DFT results

With r2SCAN meta-GGA, we obtain for Ba3Sc2O5S (P4/mmm) (at 300 K) a median free path (heat carriers) of 7.7 nm, a median speed (heat carriers) of 2.6 km/s and a median lifetime (heat carriers) of 4.5 ps.
With r2SCAN meta-GGA, we obtain for SrCu(SeO3)2 (C2/c) (at 300 K) a median free path (heat carriers) of 15 nm, a median speed (heat carriers) of 2.0 km/s and a median lifetime (heat carriers) of 7.1 ps.
Calculations on ZnPt3O6 (Cmmm, #65) (for T = 600 K) with r2SCAN meta-GGA yield a median free path (heat carriers) of 46 nm, a median speed (heat carriers) of 2.9 km/s and a median lifetime (heat carriers) of 12 ps.
With r2SCAN meta-GGA, we obtain for Li4Ta3NbO12 (R3, #146) (for T = 300 K) a median free path (heat carriers) of 24 nm, a median speed (heat carriers) of 3.1 km/s and a median lifetime (heat carriers) of 6.8 ps.